Calculated properties

r2SCAN-D4/SMD//B3LYP-D4 with 12 explicit outer waters predicts that the aqueous equilibrium [RuO(OH)4] ⇌ [RuO3(OH)(H2O)]⁻ + H⁺ (remark: the same calculation in ωB97M-V/SMD missed its lab check; the method's mean absolute error on like measurements is 2.6 log units; a structure keeps a stray imaginary mode) has a pK_a at 25 °C of 1.6.
scalar-relativistic CCSD(T) predicts that the K + Pt system (two neutral atoms in free space) (b = 0 trajectory on the lowest electronic state found, as a function of relative translational energy) (remark: not checked against measurements) has a distance of closest approach r$_0$ at E = 300 eV of 0.851 Å, a distance of closest approach r$_0$ at E = 1000 eV of 0.621 Å and a distance of closest approach r$_0$ at E = 3000 eV of 0.439 Å.